First-principles data

Calculations on In$_2$Al$_2$PSb$_3$ in R3m (-2% biaxial strain in the (0001) plane) with r2SCAN meta-GGA (remark: without LO-TO splitting) yield a highest optical phonon frequency at Γ of 415 cm-1.

With DFT (PBEsol), we obtain for CaZn$_2$Si$_2$ in I4/mmm (remark: without LO-TO splitting) a highest optical phonon frequency at Γ of 460 cm-1.

With HSE06 hybrid DFT, we obtain for PdAuZn in I4mm (+2.25% biaxial strain in the (001) plane) (remark: without LO-TO splitting) a highest optical phonon frequency at Γ of 172 cm-1.

Calculations on Hg$_4$SSe$_2$Te in Cmmm (on the lattice of Eu4SSe2Te) with SevenNet-l3i5 (machine-learned potential) (remark: without LO-TO splitting) yield a highest optical phonon frequency at Γ of 118 cm-1.